Computed values

- amorphous SiO2 with 4.1 F per nm², surface Si atom (bonded to 3 O, and to O of the adsorbate; 3.4 Å below the adsorbate-free surface's top heavy atom) beside reacted MeCHO (inserted into a surface Si-O bond), coverage 0.69 per nm²: r2SCAN+rVV10 (remark: one small patch, and a learned potential made the glass; the surface is metastable, as it has a lower form; other products may be lower) shortest bond length Si-O 1.62 Å, longest bond length Si-O 1.63 Å, bond length Si-O (to the adsorbate) 1.62 Å